Computed values

crystal  symmetry  theory  remark  result
CsCoCl$_{4}$ (cesium cobalt chloride)  P2$_{1}$/c, #14  r2SCAN+U+rVV10  -  calculated density 3.39 g/cm³; decomposition energy (negative if stable) 118 meV/atom
K$_{3}$NaFeCl$_{6}$ (potassium sodium iron chloride)  P2$_{1}$/m, #11  r2SCAN+U+rVV10  the magnetic order is undecided  maximum local magnetic moment 3.56 Bohr magnetons; magnetisation μ$_{0M}$ 0.10 T